{"compound": "amorphous SiO2 surface with an OH density of 4.1 nm⁻²", "system": "HfCl4 adsorbed on a full inhibitor layer of trimethoxy(propyl)silane (bound by Si(nPr)(OMe)3 + H* → SiC5H13O2* + CH4O; 2.8 per nm²), 1.45 nm² periodic slab model", "method": "r2SCAN+rVV10", "remark": "not checked against measurements; one patch of a glass that a learned potential made; the slab has a lower form", "molecular adsorption energy (negative if bound) [eV]": -0.94}
{"compound": "reaction intermediate for Y–O bond cleavage by F⁻ in Y(OH)F(H2O)-OY(OH)2(H2O) (Y2O3 cluster model) in aqueous solution", "system": "3 further explicit waters, etchant at 1 mol/L, a path on which the metal first binds the new group; at this point: with the bond whole and a new group other than water on the metal", "method": "B3LYP-D4/C-PCM", "Y-O distance (bond to the leaving group) [Å]": 2.314}